DFT-r2SCAN gives silver impurity atoms dissolved in HfC in Fm-3m (chemical-potential range limited by precipitation of the pure elements or by vacancies forming spontaneously, without other compounds as competing phases) (remark: this method missed its lab check; this route is in doubt) a Hf-rich equilibrium activation enthalpy of diffusion via V_Hf, with its most stable site as the zero of energy of 14.70 eV and an activation energy for Hf-vacancy-mediated diffusion at equilibrium under C-rich conditions, referenced to the most stable site of 10.37 eV.